DFT results

Calculations on the (010) surface plane of AuBa2Cu [Amm2, orthorhombic] (thickness t = 4.5 Å) with HSE06 (remark: doubtful: it includes the strain energy of another functional's geometry) yield a surface formation energy of 0.42 J/m2.
With HISS+SOC, we obtain for the (100) surface plane of AgAl2SiSr [Imm2, orthorhombic] (thickness t = 8.4 Å) (remark: doubtful: it includes the strain energy of another functional's geometry) a surface formation energy of 1.06 J/m2.
Calculations on Ge5Hf10Mo [Amm2, orthorhombic] (far configuration) with r2SCAN (remark: doubtful) yield a pair binding energy (negative = bound) of 0.392 eV.
Calculations on Se_Ga^{×} (site 6 of 7) in ordered Ga0.875Al0.125Se [P3m1, trigonal] (48-site supercell) with r2SCAN+D3(BJ) yield a mean radial displacement of the defect's first coordination shell (positive outward) of 0.236 angstrom and a maximum atomic displacement in the host lattice of 0.630 angstrom.
Calculations on Pb4S2SeTe [C2/m, monoclinic] with r2SCAN (remark: doubtful) yield an electron effective mass of 0.16 mₑ.
Calculations on NiRu3Y4 [I4/mmm, tetragonal] with PBEsol yield a density of states N(E) averaged over approximately EF ± 0.2 eV of 0.573 states/eV per atom, a G_VRH of 48.41 GPa, a Young's modulus E in the Hill approximation of 127.7 GPa, an elastic constant C11 of 181.5 GPa, an elastic constant C12 of 96.98 GPa and an elastic constant C13 of 75.17 GPa.
Calculations on Te substituting for Se (site 3 of 5) in NbMo3S3Se5 [Cm] (1 in 10) with mBEEF (remark: doubtful: it includes the strain energy of another functional's geometry) yield a substitutional energy of 0.51 eV.
Calculations on the (001) surface plane of C2RhU2 [I4/mmm, tetragonal] (thickness t = 6.2 Å) with PBEsol yield a total magnetic moment per atom of 0.45 Bohr magnetons per atom.